Crystal  Space group  System  Functional  Remark  Result
WNi4  C2/m  platinum at the nickel position (Pt_Ni), substituted fraction x = 1/24  DFT (r2SCAN)  -  lattice constant a 8.054 Å; lattice constant b 3.535 Å; lattice constant c 5.706 Å; mean distance from the doped site to its 12 nearest neighbours 2.587 Å; change in volume per atom 1.652 %
Ba2Mg6Sn3  P-62m  (10-10) surface, 15.1 Å film  hybrid DFT (HSE06)  -  density of states within about 0.2 eV of the Fermi level 0.286 states/eV per atom
h-boron nitride  P63/mmc  2D form, 2-layer  HSE06+BSE  -  binding energy of the lowest direct exciton 1.599 eV; energy of the lowest bright exciton 4.429 eV
Cs3RbC4O4  Amm2  -  MS-B86bl  doubtful: the cell and its end members may not have kept one structure  energy of mixing from CsCO and RbCO in the I4/mmm structure 4.286 meV/atom
YHOS  P21/m  magnesium at the yttrium position (Mg_Y), substituted fraction x = 1/8  hybrid DFT (HSE06)  -  theoretical widest gap near the Fermi level 3.503 eV; theoretical gap between filled and empty levels 0.000 eV
Y7Pt2Se2  Imm2  (010) surface, 7.5 Å film  optB88-vdW  -  density of states within about 0.2 eV of the Fermi level 1.188 states/eV per atom
LaAu2Ge2  I4/mmm  neutral lanthanum vacancy (V_La), vs. pure elements, 25 atoms/cell  DFT (r2SCAN)  -  defect formation energy 4.36 eV
AgAl  R-3m  tin at the aluminum position (Sn_Al) (next to 3 Ag and 9 Al), substituted fraction x = 1/16  MGGAC  doubtful  density of states within about 0.4 eV of the Fermi level 0.257 states/eV per atom
ordered CdSe0.2Te0.8  I-4  -  DFT (r2SCAN)  -  volume 33.9 Å³ per atom
RaMgSbH  P3m1  -  DFT (r2SCAN)  -  hole mass (harmonic mean over directions) 0.472 m_e
Y4SnSbSe2  P2/m  -  DFT (PBEsol)  -  bulk modulus 69 GPa
ZrGeSeTe3  Cmc21  -  PET-MAD-S 1.6+D3(BJ) (machine-learned potential)  -  bulk modulus 23 GPa